Calculated properties

rhombohedral CdCN2 (cadmium cyanamide) (R-3m) was studied in derived from AMSET without the carriers' screening of phonons (r²SCAN's bands fitted to HSE06's, with spin-orbit coupling), and from the phonons' Boltzmann equation (r²SCAN), where its peak figure of merit with holes at 900 K for the lattice scaled from 300 K equals 0.569. orthorhombic ordered Mg0.75Zn0.25Se (Pmn2_1) (temperature: 300) was studied in derived from AMSET without the carriers' screening of phonons (r²SCAN's bands fitted to HSE06's, with spin-orbit coupling), and from the phonons' Boltzmann equation (r²SCAN+rVV10), where its peak figure of merit with holes at 900 K for the lattice scaled from 300 K equals 0.13. Cs2MgSnTe4 (I-42m) was studied in derived from AMSET without the carriers' screening of phonons (r²SCAN's bands fitted to HSE06's, with spin-orbit coupling), and from the phonons' Boltzmann equation (r²SCAN), where its peak figure of merit with holes at 900 K for the lattice scaled from 300 K equals 0.75. orthorhombic ZnBa2Sb2 (Ibam) was studied in derived from AMSET without the carriers' screening of phonons (r²SCAN's bands fitted to HSE06's, with spin-orbit coupling), and from the phonons' Boltzmann equation (r²SCAN+rVV10), where its peak figure of merit with holes at 900 K for the lattice scaled from 300 K equals 1.04.